Formula; Case; Functional; Remark; Result
Mg on Hf's site near the interface of amorphous HfO2 on amorphous SiO2; 0.2 Å into the amorphous SiO2 from interface 2, at a site bonded to 7 O; HSE06; "one site in one model; a metastable level; includes a wider rearrangement of the stack; involves a charge at which the stack's own anions bond to each other; not converged with the cell's size; this method missed its lab check"; "0/-1 trap level above the valence band edge of amorphous HfO2 2.05 eV; E_CBM(a-HfO2) − ε(0/-1) 3.50 eV; 0/-1 trap level above the valence band edge of amorphous SiO2 2.52 eV; E_CBM(a-SiO2) − ε(0/-1) 4.95 eV"
interstitial oxygen near the interface between amorphous HfO2 and the underlying amorphous Al2O3; inside the amorphous Al2O3 film, 1.7 Å off interface 1, +2 state bonded to 2 aluminum and 1 hafnium, -2 state bonded to 3 aluminum; HISS; "one site in one model; includes a wider rearrangement of the stack; its depth differs with its charge; the same calculation in HSE06 missed its lab check"; 0/-2 trap level above the valence band edge of amorphous HfO2 2.64 eV